Calculated properties

Pd8Au2As (space group P4/mmm) / r²SCAN / number of electrons in occupied 4p states per As atom: 3.3 / centroid of the occupied As 4p PDOS (EF = 0): -5.17 eV
Mg6CrO8 (space group Fm-3m) / r²SCAN+U / number of electrons in occupied 3d states per Cr atom: 3.9 / mean energy of the filled chromium 3d states measured from the valence band edge: -2.99 eV / number of electrons in occupied 2p states per O atom: 5.4 / mean energy of the filled oxygen 2p states measured from the valence band edge: -2.68 eV
BaCdP4O12 (space group P21/c) / r²SCAN / number of electrons in occupied 2p states per O atom: 5.1 / mean energy of the filled oxygen 2p states measured from the valence band edge: -2.65 eV
CrIrSe4 (space group P21/c) / r²SCAN / number of electrons in occupied 3d states per Cr atom: 4.9 / centroid of the occupied Cr 3d PDOS (EF = 0): -2.87 eV / number of electrons in occupied 5d states per Ir atom: 7.7 / centroid of the occupied Ir 5d PDOS (EF = 0): -3.66 eV / number of electrons in occupied 4p states per Se atom: 4.3 / centroid of the occupied Se 4p PDOS (EF = 0): -4.45 eV
Y2Ge5 (space group Pmmn) / r²SCAN / number of electrons in occupied 4d states per Y atom: 2.2 / centroid of the occupied Y 4d PDOS (EF = 0): -2.47 eV / number of electrons in occupied 4s states per Ge atom: 1.4 / centroid of the occupied Ge 4s PDOS (EF = 0): -8.24 eV / number of electrons in occupied 4p states per Ge atom: 2.7 / centroid of the occupied Ge 4p PDOS (EF = 0): -2.80 eV
AmPt6B2 (space group P6/mmm) / r²SCAN / number of electrons in occupied 2p states per B atom: 2.5 / centroid of the occupied B 2p PDOS (EF = 0): -5.49 eV
C5H8BrCuF2NO2 (space group P21/m) / r²SCAN+rVV10 / number of electrons in occupied 2p states per N atom: 3.6 / mean energy of the filled nitrogen 2p states measured from the valence band edge: -4.83 eV / number of electrons in occupied 1s states per H atom: 0.5 / mean energy of the filled hydrogen 1s states measured from the valence band edge: -6.40 eV / number of electrons in occupied 3d states per Cu atom: 9.2 / mean energy of the filled copper 3d states measured from the valence band edge: -1.64 eV
C19H11F3FeO4 (space group P-1) / r²SCAN+rVV10 / number of electrons in occupied 3d states per Fe atom: 6.8 / mean energy of the filled iron 3d states measured from the valence band edge: -2.17 eV / number of electrons in occupied 1s states per H atom: 0.7 / mean energy of the filled hydrogen 1s states measured from the valence band edge: -6.00 eV / number of electrons in occupied 2p states per C atom: 2.6 / mean energy of the filled carbon 2p states measured from the valence band edge: -5.21 eV
Cs2MoBr5Cl (space group Fmm2) / r²SCAN+U+rVV10 / number of electrons in occupied 5p states per Cs atom: 6.0 / mean energy of the filled cesium 5p states measured from the valence band edge: -6.48 eV / number of electrons in occupied 4d states per Mo atom: 4.5 / mean energy of the filled molybdenum 4d states measured from the valence band edge: -2.95 eV / number of electrons in occupied 4p states per Br atom: 5.4 / mean energy of the filled bromine 4p states measured from the valence band edge: -1.41 eV
KPu4Cl12 (space group Im-3) / r²SCAN+U / number of electrons in occupied 3p states per K atom: 6.0 / centroid of the occupied K 3p PDOS (EF = 0): -15.20 eV / number of electrons in occupied 6d states per Pu atom: 1.4 / number of electrons in occupied 5f states per Pu atom: 5.4 / centroid of the occupied Pu 5f PDOS (EF = 0): -1.89 eV / number of electrons in occupied 3p states per Cl atom: 5.4
In3Ga5 (space group P4/mmm) / r²SCAN / number of electrons in occupied 5s states per In atom: 1.3 / centroid of the occupied In 5s PDOS (EF = 0): -4.56 eV / number of electrons in occupied 5p states per In atom: 1.7 / centroid of the occupied In 5p PDOS (EF = 0): -3.80 eV / number of electrons in occupied 4s states per Ga atom: 1.3 / centroid of the occupied Ga 4s PDOS (EF = 0): -5.09 eV
Ti2Cr4Ge3C3 (space group C2/c) / r²SCAN / number of electrons in occupied 4p states per Ge atom: 2.8 / centroid of the occupied Ge 4p PDOS (EF = 0): -3.83 eV / number of electrons in occupied 2p states per C atom: 3.3 / centroid of the occupied C 2p PDOS (EF = 0): -4.51 eV
HoNiSb (space group F-43m) / r²SCAN / number of electrons in occupied 5p states per Sb atom: 3.7 / mean energy of the filled antimony 5p states measured from the valence band edge: -3.32 eV
Ag5Cu3HP4O16 (space group C2/c) / r²SCAN+U / number of electrons in occupied 4d states per Ag atom: 9.9 / mean energy of the filled silver 4d states measured from the valence band edge: -1.41 eV / number of electrons in occupied 3d states per Cu atom: 9.2 / mean energy of the filled copper 3d states measured from the valence band edge: -3.87 eV / number of electrons in occupied 1s states per H atom: 0.4 / mean energy of the filled hydrogen 1s states measured from the valence band edge: -9.32 eV
Mg5SeS4 (space group I4/mmm) / r²SCAN / number of electrons in occupied 4p states per Se atom: 5.5 / mean energy of the filled selenium 4p states measured from the valence band edge: -1.98 eV / number of electrons in occupied 3p states per S atom: 5.5 / mean energy of the filled sulfur 3p states measured from the valence band edge: -2.11 eV
RhCuAg (space group P4/nmm) / r²SCAN / number of electrons in occupied 4d states per Rh atom: 8.3 / centroid of the occupied Rh 4d PDOS (EF = 0): -2.89 eV / number of electrons in occupied 3d states per Cu atom: 9.8 / centroid of the occupied Cu 3d PDOS (EF = 0): -2.53 eV / number of electrons in occupied 4d states per Ag atom: 9.9 / centroid of the occupied Ag 4d PDOS (EF = 0): -4.97 eV
CaAg2Ga4 (space group C2/m) / r²SCAN / number of electrons in occupied 4d states per Ag atom: 9.8 / centroid of the occupied Ag 4d PDOS (EF = 0): -5.30 eV / number of electrons in occupied 4s states per Ga atom: 1.2 / centroid of the occupied Ga 4s PDOS (EF = 0): -6.44 eV / number of electrons in occupied 4p states per Ga atom: 2.4 / centroid of the occupied Ga 4p PDOS (EF = 0): -3.28 eV
Tb2Te4O11 (space group C2/c) / r²SCAN / number of electrons in occupied 5d states per Tb atom: 1.2 / mean energy of the filled terbium 5d states measured from the valence band edge: -3.34 eV / number of electrons in occupied 5s states per Te atom: 1.3 / mean energy of the filled tellurium 5s states measured from the valence band edge: -8.07 eV / number of electrons in occupied 5p states per Te atom: 1.9 / mean energy of the filled tellurium 5p states measured from the valence band edge: -4.28 eV
CoSb2O6 (space group P42/mnm) / r²SCAN+U / number of electrons in occupied 3d states per Co atom: 7.2 / mean energy of the filled cobalt 3d states measured from the valence band edge: -2.24 eV / number of electrons in occupied 5s states per Sb atom: 0.7 / mean energy of the filled antimony 5s states measured from the valence band edge: -9.17 eV / number of electrons in occupied 5p states per Sb atom: 1.1 / mean energy of the filled antimony 5p states measured from the valence band edge: -5.73 eV
ScHfNi2Sb2 (space group I-42d) / r²SCAN / number of electrons in occupied 3d states per Sc atom: 2.0 / centroid of the occupied Sc 3d PDOS (EF = 0): -3.11 eV / number of electrons in occupied 5d states per Hf atom: 3.2 / centroid of the occupied Hf 5d PDOS (EF = 0): -3.63 eV / number of electrons in occupied 3d states per Ni atom: 8.9 / centroid of the occupied Ni 3d PDOS (EF = 0): -3.14 eV
MgCuAg14 (space group Amm2) / r²SCAN / number of electrons in occupied 3d states per Cu atom: 9.9 / centroid of the occupied Cu 3d PDOS (EF = 0): -2.49 eV / number of electrons in occupied 4d states per Ag atom: 9.9 / centroid of the occupied Ag 4d PDOS (EF = 0): -4.87 eV
Rh4PdZn5 (space group P4/mmm) / r²SCAN / number of electrons in occupied 4d states per Rh atom: 8.7 / centroid of the occupied Rh 4d PDOS (EF = 0): -1.94 eV / number of electrons in occupied 4d states per Pd atom: 9.6 / centroid of the occupied Pd 4d PDOS (EF = 0): -3.04 eV / number of electrons in occupied 3d states per Zn atom: 10 / centroid of the occupied Zn 3d PDOS (EF = 0): -6.81 eV
half-Heusler DyAuPb / r²SCAN / number of electrons in occupied 5d states per Dy atom: 2.1 / centroid of the occupied Dy 5d PDOS (EF = 0): -2.86 eV / number of electrons in occupied 5d states per Au atom: 9.5 / centroid of the occupied Au 5d PDOS (EF = 0): -5.54 eV / number of electrons in occupied 6s states per Pb atom: 1.6 / centroid of the occupied Pb 6s PDOS (EF = 0): -9.16 eV
KTl3In2Br6 (space group C2/m) / r²SCAN+rVV10 / number of electrons in occupied 3p states per K atom: 6.0 / mean energy of the filled potassium 3p states measured from the valence band edge: -13.22 eV / number of electrons in occupied 6s states per Tl atom: 2.0 / mean energy of the filled thallium 6s states measured from the valence band edge: -4.32 eV / number of electrons in occupied 6p states per Tl atom: 0.8 / number of electrons in occupied 5s states per In atom: 1.9
Mn2Au3Zn (space group Cmmm) / r²SCAN / number of electrons in occupied 3d states per Mn atom: 5.5 / centroid of the occupied Mn 3d PDOS (EF = 0): -3.52 eV / number of electrons in occupied 5d states per Au atom: 9.7 / centroid of the occupied Au 5d PDOS (EF = 0): -5.14 eV / number of electrons in occupied 3d states per Zn atom: 10 / centroid of the occupied Zn 3d PDOS (EF = 0): -7.81 eV
Au2ZrSn (space group I4/mmm) / r²SCAN / number of electrons in occupied 5p states per Sn atom: 2.9 / centroid of the occupied Sn 5p PDOS (EF = 0): -3.86 eV
Mg2RhGa8 (space group P4/mmm) / r²SCAN / number of electrons in occupied 4d states per Rh atom: 8.4 / centroid of the occupied Rh 4d PDOS (EF = 0): -3.13 eV / number of electrons in occupied 4s states per Ga atom: 1.2 / centroid of the occupied Ga 4s PDOS (EF = 0): -6.14 eV / number of electrons in occupied 4p states per Ga atom: 2.2 / centroid of the occupied Ga 4p PDOS (EF = 0): -3.94 eV
Sr4GaSn (space group C2/c) / r²SCAN / number of electrons in occupied 4s states per Ga atom: 1.7 / centroid of the occupied Ga 4s PDOS (EF = 0): -5.58 eV / number of electrons in occupied 4p states per Ga atom: 3.4 / centroid of the occupied Ga 4p PDOS (EF = 0): -0.86 eV / number of electrons in occupied 5s states per Sn atom: 1.7 / centroid of the occupied Sn 5s PDOS (EF = 0): -6.88 eV
ZrNbP (space group Pnma) / r²SCAN / number of electrons in occupied 4d states per Zr atom: 3.1 / centroid of the occupied Zr 4d PDOS (EF = 0): -2.57 eV / number of electrons in occupied 4d states per Nb atom: 4.4 / centroid of the occupied Nb 4d PDOS (EF = 0): -2.61 eV / number of electrons in occupied 3p states per P atom: 3.6 / centroid of the occupied P 3p PDOS (EF = 0): -4.71 eV
YInGa2Br6 (space group R3) / r²SCAN+rVV10 / number of electrons in occupied 4p states per Ga atom: 0.9 / number of electrons in occupied 4p states per Br atom: 5.3 / mean energy of the filled bromine 4p states measured from the valence band edge: -2.57 eV
Cs5BrF4 (space group C2/m) / r²SCAN+rVV10 / number of electrons in occupied 5p states per Cs atom: 5.9 / mean energy of the filled cesium 5p states measured from the valence band edge: -6.32 eV / number of electrons in occupied 4p states per Br atom: 5.8 / mean energy of the filled bromine 4p states measured from the valence band edge: -0.42 eV / number of electrons in occupied 2p states per F atom: 5.8 / mean energy of the filled fluorine 2p states measured from the valence band edge: -1.31 eV
Y2GeSi (space group Amm2) / r²SCAN / number of electrons in occupied 4d states per Y atom: 2.2 / centroid of the occupied Y 4d PDOS (EF = 0): -2.14 eV / number of electrons in occupied 4s states per Ge atom: 1.3 / centroid of the occupied Ge 4s PDOS (EF = 0): -9.00 eV / number of electrons in occupied 4p states per Ge atom: 3.0 / centroid of the occupied Ge 4p PDOS (EF = 0): -2.99 eV